Computed values

r2SCAN+rVV10 predicts that the reaction C4H10O3P* + H* → C4H10 + HO3P* at a full inhibitor layer of butylphosphonic acid (bound by BuPO3H2 + OH* → PC4H10O3* + H2O; 3.4 per nm²) on amorphous SiO2 surface with an OH density of 4.1 nm⁻² (lateral cell area: 1.45 nm²) (remark: one patch of a glass that a learned potential made; the slab has a lower form) has a d_TS(H–C) of the bond formed in the reaction of 1.21 angstrom, a d_TS(P–C) of the bond cleaved in the reaction of 2.29 angstrom, a d_TS(O–H) of the bond cleaved in the reaction of 1.61 angstrom and a lower limit of the transition-state imaginary frequency of 396 cm^-1. r2SCAN+rVV10 gives the CsCl-type NiAl(110) / one sheet of h-BN / CsCl-type NiAl(110) junction (listed from the bottom up, matched at 9:20:9 surface cells, strained by up to 1.6%, each crystal's close-packed rows turned from the last one's by 14° then 14°, taking the sheet's zigzag rows) (remark: the same calculation in r2SCAN missed its lab check; an idealized interface; a lower structure may exist) a work of adhesion (between the h-BN and the upper NiAl) of 0.38 J/m². DFT (PBEsol) predicts that arsenic-substituted Al0.75Sc0.25N in the wurtzite structure at an anion-site concentration of 4.17% (fully relaxed, single Al36Sc12N46As2 SQS, single domain) (remark: not checked against measurements) has an elastic tensor component C11 of 296 GPa, an elastic tensor component C12 of 140 GPa, an elastic tensor component C13 of 116 GPa, an elastic tensor component C33 of 243 GPa and an elastic tensor component C44 of 89 GPa. r2SCAN meta-GGA predicts that AlN (wurtzite), Mg content 16.7% and Zr content 16.7% of cation sites ((0001) thin film under -3% biaxial strain, one quasirandom Al32Mg8Zr8N48 supercell) (remark: the same calculation in r2SCAN+rVV10 missed its lab check) has an electromechanical coupling coefficient k_t² of 6.7 %. G₀W₀@r2SCAN + r2SCAN relaxation energies gives a Re atom occupying a Si lattice site (ReSi) in α-Si3N4 in P31c (substitutional on Wyckoff letter c (multiplicity 6), nitrogen coordination number 4, mean neighbour distance 1.74 Å) (remark: spin-orbit coupling matters here, and is left out; less sure for a partly filled d or f shell; the host's gap may be too narrow; not converged with the cell's size; not checked against measurements) an acceptor ionization energy (0/−) of 4.01 eV. PBEsol + Boltzmann transport with a constant mean free path predicts that Sc3Cu4Si4 in Immm (r2SCAN structure, axes a < b < c) (remark: the same calculation in r2SCAN missed its lab check; a component's sign depends on the scattering that is assumed; so anisotropic that a polycrystal's value can lie far from the mean) has an ordinary low-field Hall coefficient R_H for B ∥ a at 295 K (negative for electrons) of 9.86 ×10⁻¹⁰ m³/C, a low-field ordinary Hall constant at 295 K for a field applied along the b direction (positive if hole-like) of 0.967 ×10⁻¹⁰ m³/C, an ordinary weak-field Hall coefficient at 295 K with the field along the c axis (negative for electron-like carriers) of 12.7 ×10⁻¹⁰ m³/C and an ordinary ⟨R_H⟩ (295 K, B → 0, orientation average) of 7.83 ×10⁻¹⁰ m³/C. r2SCAN meta-GGA gives an O atom (neighbours Ga at 1.87 Å (which has 4 O), Zn at 1.96 Å (4 O), Zn at 2.04 Å (4 O), In at 2.17 Å (5 O)) in amorphous indium gallium zinc oxide with an atomic ratio of In:Ga:Zn = 3:1:2 (defect-free, melt-quenched sample 1) (remark: not checked against measurements; a learned potential made the glass) a ΔE_B(O 1s, initial state) with respect to the pristine-film O average of 0.48 eV. rev-vdW-DF2 gives (3-aminopropyl)triethoxysilane adsorbed on Mo(110), with half a layer of O in threefold hollows (2×1) (coverage 0.55 per nm², intact) a shortest N-Mo bond length between adsorbate and surface of 2.29 angstrom. ωB97M-V//ωB97X-D3(BJ) gives the TaH2Cl2⁻ + Cl dissociation channel of isolated TaH2Cl3⁻ (remark: not checked against measurements) a 0 K dissociation energy of 4.58 eV. PBEsol at r2SCAN's lattice predicts that an O interstitial adjacent to a Sn atom occupying a Hf lattice site (O_i–Sn_Hf) in monoclinic HfO2 (charge +2, C1 symmetry, local vibrational mode: the only one) (remark: its lab check passed, but had no case like this; may lie within the host's longitudinal optical band) has a vibrational frequency in the harmonic approximation of 843 cm^-1. HSE06 (relaxed in HSE06) predicts that an O vacancy holding one H in amorphous In-Ga oxide (In:Ga = 1:5) (remark: a learned potential made the glass; not checked against measurements; the RPA puts such levels lower in energy; some of its traps are shallow in r2SCAN, and may ionise in a larger cell) has a standard deviation among sites of the thermodynamic charge transition level (+1/-1) of 0.26 eV and a standard deviation of the (+1/-1) charge transition level over sites, after any downhill hop in each charge state of 0.29 eV. ωB97M-V/C-PCM//B3LYP-D4 predicts that the aqueous cleavage of the Si-Si bond of Si(BH3⁻)(SiH3)(OH)-SiH3 (a cluster model of silicon with boron) by OH⁻ (3 added explicit waters, c(etchant) = 1 mol/L, along the associative path) (remark: this method missed its lab check; in ωB97M-V/SMD it lies below a neighboring minimum, so is no barrier from that side; continuum solvation is poor at so high a charge) has a ΔG_TS2 (Si-Si breaking, T = 25 °C, relative to the free reactants) of 55.6 kJ/mol. r2SCAN meta-GGA gives an O atom (bonded to 2 In, 1 Ga and 1 Zn; 3.34 Å from the defect) at interstitial H (charge +1; as a hydroxyl; nearest metals Zn at 2.5 Å, Zn at 2.5 Å, In at 2.6 Å, In at 2.8 Å and In at 3.1 Å) in InGaZnO4 in the amorphous state (remark: not checked against measurements; a learned potential made the glass; includes a lasting rearrangement of the glass; without the cell's charged background, about 0.2 eV higher per unit of positive charge; with the core hole its sign may differ) a ΔE_B(O 1s, initial state) with respect to the pristine-film O average of 0.55 eV and an O 1s binding energy shift in the initial-state approximation, relative to the same atom without the defect of 0.12 eV. r2SCAN meta-GGA gives a Ga atom (bonded to 4 O; 3.87 Å from the defect) at interstitial H (charge -1; as H on metal; nearest metals In at 1.8 Å, In at 2.2 Å, Ga at 2.9 Å, In at 3.0 Å and Zn at 3.7 Å) in amorphous In-Ga-Zn oxide (In:Ga:Zn = 3:1:1) (remark: not checked against measurements; a learned potential made the glass; usually not the lowest form at this charge; includes a lasting rearrangement of the glass; without the cell's charged background, about 0.2 eV higher per unit of positive charge; with the core hole its sign may differ) a ΔE_B(Ga 1s, initial state) with respect to the pristine-film Ga average of 0.04 eV and a Ga 1s binding energy shift in the initial-state approximation, relative to the same atom without the defect of 0.08 eV. rev-vdW-DF2 predicts that SiClCH3(ads) → SiCH3(ads) + Cl(ads) on Si-terminated PtSi(011) (axes b < a < c) (remark: not checked against measurements) has a reaction energy with each species adsorbed separately of -0.44 eV. r2SCAN meta-GGA predicts that a Mg atom occupying a Si lattice site (MgSi) in TiSi2 in Fddd (element-rich limits at μ_i = μ_i(pure element) or where a vacancy formation energy reaches zero, other compounds neglected) (remark: not checked against measurements) has a dissolution energy of Mg from bulk Mg (Ti-rich) of 0.81 eV and a dissolution energy of Mg from bulk Mg (Si-rich) of 1.60 eV. r2SCAN+rVV10 gives Ba-substituted polar orthorhombic HfO2 with Ba on 3.12% of cation sites and 1.56% of the O sites vacant to compensate it ((001) layer, +1% biaxial strain, one quasi-random Hf31BaO63 structure, lowest polarization-inversion path found with no constraint on the path, 32 formula units) a transition-state cell volume normalised by the number of cation sites of 33.88 Å3 and a computed E_g (at the transition state) of 4.52 eV. ωB97M-V//ωB97X-D3(BJ) gives the gas-phase dissociation SnH(OMe)3⁺ → Sn(OMe)3 + H⁺ (remark: not checked against measurements) a 0 K dissociation energy of 7.27 eV. rev-vdW-DF2 predicts that the reaction Ir(MeCp)(cod)* → Ir(cyclo[CCH2CH2CHCHCH2CH2CH])(MeCp)* + H* on Ir(111) precovered with 0.6 (MeCp) per nm² (1.61 nm² cell, cod: 1,5-cyclooctadiene) (remark: this method missed its lab check on clean surfaces' barriers; any barrier to entering the layer is left out) has an E_TS relative to the gas-phase reactant of -0.62 eV. RPBE//r2SCAN+rVV10 predicts that the reaction BuNH2 → C4H10N* + H* (by N-H scission; BuNH2 = butylamine) on bare Cu(111) surface (lateral cell area: 0.88 nm²) (remark: r2SCAN+rVV10 missed its lab check on barriers) has an activation barrier relative to the adsorbed state of 1.66 eV and an E_TS relative to the separated reactants of 1.74 eV. rev-vdW-DF2 gives Ni(cyclo[CCHCHCHCH]) adsorbed on Ni(111) a net atoms-in-molecules (AIM) charge of the adsorbate of -0.31 e, a ΔΦ upon adsorption (1 adsorbate per 0.85 nm²) of -0.94 eV and a top harmonic vibrational frequency of the adsorbed species of 3094 cm^-1. rev-vdW-DF2 gives an adlayer of C6H6 on Al-terminated Al3Ti(110) (1.87 nm² cell) (remark: not checked against measurements) an adsorption energy per adsorbate averaged over the adlayer, 0.5 per square nanometre, negative if bound of -0.52 eV, an adsorption energy per adsorbate averaged over the adlayer, 1.1 per square nanometre, negative if bound of -0.51 eV, an adsorption energy per adsorbate averaged over the adlayer, 1.6 per square nanometre, negative if bound of -0.51 eV and an adsorption energy per adsorbate averaged over the adlayer, 2.1 per square nanometre, negative if bound of -0.51 eV. PBEsol (partly with r2SCAN force constants) + T-matrix and Boltzmann transport predicts that the N interstitial (N_i) in c-Si (RTA solution at 300 K, charge-neutral centers with 1 unpaired electron, N_def = 1×10^20 cm^-3) (remark: the same calculation in r2SCAN missed its lab check; leaves out scattering by the defect's spin or reorientation; from a small supercell, whose images affect the defect strongly) has an upper cutoff frequency for 50% of the cumulative phonon thermal conductivity of 1.4 THz and a phonon mean free path Λ corresponding to a normalized cumulative thermal conductivity of 50% of 2000 nm. r2SCAN-D4//ωB97X-D3(BJ) predicts that the gas-phase oxidative addition Ru(dmbd)(CO)2 + CH3CH2I → Ru(C2H5)(dmbd)I(CO)2 (dmbd: 2,3-dimethylbutadiene) (remark: the same calculation in ωB97M-V missed its lab check on transition metals' reaction enthalpies) has a ΔH_r(T = 298 K) of -90.8 kJ/mol. ωB97M-V//ωB97X-D3(BJ) predicts that gaseous Pt(CO)2(PH3) (name: dicarbonyl(phosphine)platinum) (remark: not checked against measurements) has a vertical ionisation energy (VIE) of 8.41 eV, an IE_ad of 7.63 eV, an E(neutral) − E(anion) with both at the neutral equilibrium geometry of 0.45 eV, an EA_ad of 0.62 eV and a VDE (anion) of 0.75 eV. harmonic transition-state theory on r2SCAN+rVV10//rev-vdW-DF2 gives Br atom transfer from adsorbed WBr3 to the Si-terminated (112) surface of tetragonal WSi2, leaving WBr2* (remark: the same calculation in rev-vdW-DF2 missed its lab check on barriers) a log10(k_1/s⁻¹), forward step, T = 200 °C of 10.3, a log10(k_1/s⁻¹), forward step, T = 300 °C of 10.7, a log10(k_1/s⁻¹), forward step, T = 400 °C of 10.9 and a base-10 logarithm of the per-site reverse rate constant in s⁻¹ at 300 °C and unit coverages of 7.9. LAK on r2SCAN geometries predicts that an O atom (bonded to 2 In and 2 Ga; 3.16 Å from the defect) at an O vacancy (charge +2; the missing O was bonded to 2 In and 2 Ga; nearest metals Ga at 2.2 Å, In at 2.3 Å, In at 2.5 Å, Ga at 2.8 Å and Zn at 3.3 Å) in amorphous indium gallium zinc oxide with an atomic ratio of In:Ga:Zn = 4:1:1 (remark: such values missed their lab check; a learned potential made the glass; includes a lasting rearrangement of the glass) has a ¹⁷O NMR quadrupolar coupling parameter C_Q of -1.80 MHz. r2SCAN+rVV10 predicts that monoclinic ZrO2 (P21/c) alloyed with Si at 6.25% of the metal sites (film constrained in plane to the (111) net of the polar phase, biaxially strained by 0%, own lowest-energy orientation, alloy modeled by one Zr30Si2O64 SQS) (remark: the monoclinic phase is strongly distorted) has an effective coordination number of Si of 4.0, a mean bond length of silicon atoms of 1.666 angstrom, an effective coordination number of Zr of 6.1, a mean bond length of zirconium atoms of 2.125 angstrom, an effective coordination number of O of 2.9 and a mean bond length of oxygen atoms of 2.072 angstrom. ωB97M-V//ωB97X-D3(BJ) predicts that an intermediate in the gas-phase ligand metathesis NbBr5 + Al(CH3)3 → Nb(CH3)Br4 + Al(CH3)2Br (S = 0, new bonds formed and old bonds not yet broken) (remark: not checked against measurements) has an enthalpy at 298 K with respect to the infinitely separated reactants of -73.7 kJ/mol. ωB97M-V//ωB97X-D3(BJ) gives the MoH2Cl⁻ + Cl dissociation channel of isolated MoH2Cl2⁻ (remark: not checked against measurements) a 0 K dissociation energy of 4.46 eV. PBE0-D3(BJ)//ωB97X-D3(BJ) gives the EI fragmentation pathway ICl + e⁻ → I⁺ + Cl + 2e⁻ (gas phase) (remark: not checked against measurements) a thermochemical threshold at 0 K of 12.49 eV. r2SCAN+rVV10 predicts that single Na atom on freestanding 1T-ZrS2 monolayer with one S vacancy in the top S layer (relaxed adsorption geometry, approach from above, periodic sheet of 47 atoms) has an E_HOMO vs. vacuum level on the side with the atom of -4.50 eV and a lowest unoccupied level relative to vacuum on the atom side of -4.41 eV.